PBEsol ΔSCF on r²SCAN+rVV10 geometries gives an N atom (in AlCl2H5HfN3; bonded to 2 H, Al and Hf) of the adsorbed product of the step Hf-N-H* + AlCl3 → Hf-N-AlCl2* + HCl (earlier: HfCl4 binds at N-H and loses Cl as HCl, then NH3 replaces the grafted group's Cl with NH2, releasing HCl (three times)) on β-Si3N4(0001) with 6.0 NH2 and 6.0 NH per nm² (coverage 0.67 per nm²) (remark: its lab check passed, but had no case like this; the product may have lower forms) a binding energy Eb of the nitrogen 1s level with respect to the vacuum level of the surface without adsorbates (calibrated to one measured line) of 402.14 eV and a N 1s BE shift from the substrate signal of 1.59 eV. r²SCAN ΔSCF on r²SCAN+rVV10 geometries gives a C atom (bonded to H, O and 2 C) of intact adsorbed AlMe2(OiPr) on bare Ru(0001) (coverage 0.99 per nm²) (remark: not checked against measurements; at best metastable, as a reacted form is lower) a core-level C 1s binding-energy shift (relative to C bonded to H, O and 2 C in gaseous AlMe2(OiPr), after adding the adsorbate-free surface's work function) of -0.73 eV, an initial-state part of the C 1s shift (relative to C bonded to H, O and 2 C in gaseous AlMe2(OiPr), after adding the adsorbate-free surface's work function) of 1.72 eV and a final-state (screening) part of the C 1s shift (relative to C bonded to H, O and 2 C in gaseous AlMe2(OiPr), after adding the adsorbate-free surface's work function) of -2.45 eV. HISS gives interstitial O2 in a-InGaZnO4 (cooling rate 3 K/ps) (at a site beside a void where it rests at charge 0 as a triplet O2 molecule, with O bonded to Zn at 2.25 Å, and O bonded to In at 2.52 Å) (remark: a learned potential made the glass; not checked against measurements, and a related check on crystals missed; one site in one model) a charge-state transition level (0/-2) under the CBM of 1.19 eV, a charge-state transition level (0/-1) under the CBM of 1.46 eV and a charge-state transition level (-1/-2) under the CBM of 0.92 eV. LAK on r²SCAN geometries predicts that interstitial H (charge 0; as H on metal; nearest metals Zn at 1.7 Å, Zn at 1.7 Å, Zn at 2.5 Å, Zn at 2.9 Å and Zn at 3.0 Å) in amorphous indium zinc oxide with an atomic In:Zn ratio of 1:5 (remark: not checked against measurements; a learned potential made the glass; the structure isn't a minimum in HSE06; this form is never the stable one in HSE06) has a standard deviation of the full EPR spectrum due to In, Ga and H hyperfine splittings of 10.0 mT, a residual In, Ga and H hyperfine-induced ESR width without the dominant nucleus (SD of the full spectrum about its centre) of 2.7 mT and an unpaired-spin participation ratio relative to the cell size (about 150 atoms) of 0.068. r2SCAN predicts that an In atom (bonded to 6 O; 3.13 Å from the defect) at an O vacancy holding two H (charge +2; as one H on metal and a hydroxyl; the missing O was bonded to 3 In; nearest metals In at 2.1 Å, In at 2.5 Å, Zn at 2.8 Å, In at 2.9 Å and Zn at 3.4 Å) in In-Ga-Zn oxide (amorphous, 4:2:3 metal atomic ratio) (remark: such values missed their lab check, which had only other elements; a learned potential made the glass) has a ¹¹⁵In NMR quadrupolar coupling parameter C_Q of -113 MHz and an EFG tensor asymmetry of 0.33. PBE0-D3(BJ) gives the gas-phase reaction GaH2(NH2) → GaH(NH2) + H (remark: not checked against measurements) a BDE_298 of 330.0 kJ/mol and an entropy change of the reaction at 298 K and 1 bar of 125 J/(mol K). DD-PBE0 on HSE06 geometries gives a Cr dopant on an Al site (Cr_{Al}) in sapphire (Al2O3) (charge 0, spin 3/2, about C3 symmetry, nucleus: Al with 6 O at 1.84 to 1.98 Å, 3.26 Å from the atom with the most spin, mean of 3 alike) an aluminum-27 nuclear quadrupole coupling eQV_zz/h of 2.23 MHz and a net spin within the atom's Voronoi cell of 0.002 electrons. r2SCAN predicts that vacant O site near the boundary between non-crystalline HfO2 and non-crystalline InGaZn4O7 (1.8 Å into the amorphous HfO2 from interface 1, total charge +2, reaction: H in the O vacancy + H on a nearby anion → the vacancy + H2) (remark: one path at one site in one model; may include a change elsewhere in the stack; the reactants have a lower arrangement; not checked against measurements) has a barrier for the forward reaction of 0.11 eV and a ΔE = E_final − E_initial of -0.71 eV. HISS gives Sr on Hf's site next to interstitial H in monoclinic HfO2 (P21/c) (net spin 0 μB at charge +1 and 1 μB at charge 0) (remark: one charge is never the lowest (negative U); from an extrapolated curve; such barriers missed their lab check, and real ones can be far lower) a classical electron capture barrier at charge +1 from the configuration coordinate diagram of 0.01 eV and an electron capture barrier from Marcus theory (initial charge state +1) of 0.08 eV. PBEsol predicts that carbon on nitrogen's site in a stack of monoclinic ZrO2(010) sandwiched between TiN(001) electrodes with 5.5 more oxygen atoms per nm² (site in the electrode's interface layer (interface 1), CN(Ti) = 5, 9.2×10¹³ cm⁻²) (remark: one site in one model; only its sign was checked against measurements) has a shift in electron barrier height (positive if the EWF increases) of 0.05 eV. PBEsol on r²SCAN geometries gives Cd on Al's site at the inversion domain boundary of the type IDB* on (10-10) in hexagonal AlN (P6_3mc) (net charge -1 e) (remark: not checked against measurements) a segregation energy at the site closest to the fault plane (negative = bound) of -0.022 eV and a minimum segregation energy among sites near the fault, negative if attractive of -0.036 eV. r²SCAN+rVV10 gives a single Cu adatom on Cu(100) with W in a quarter of its top layer (remark: not checked against measurements; the added element's arrangement is assumed) an Ea for hopping along the fast-diffusion direction of 0.527 eV and an activation energy for adatom exchange with a surface atom of 0.546 eV.